With HSE06 hybrid DFT, we obtain for an O dangling bond (backed by one Si) with added F near the interface of SiO2 on Si(001) (model 3) (5.4 Å into the amorphous SiO2 from interface 1) (remark: one site in one model; shallow levels aren't counted; a lower structure may be missing; the passivant doesn't stay bonded at the defect; the defect moves or rebonds away from this site) a stable charge across the gap of Si of -1 e. Calculations on P on the Si site near the interface of Si$_4$O$_5$N$_2$ on Si(001) (1.0 Å from interface 1 on the Si side) with HISS (remark: one site in one model; shallow levels aren't counted) yield a stable charge across the gap of Si of 1 e. With r2SCAN meta-GGA, we obtain for Si on Hf's site near the interface of HfO2/SiO2 on Si(001) (located 4.5 Å into the amorphous HfO$_2$ film from interface 3, the second SiO$_2$/HfO$_2$ interface, bonded to 7 O atoms) (remark: one site in one model; shallow levels aren't counted; includes a wider rearrangement of the stack) a stable charge across the gap of Si of 0.00 e.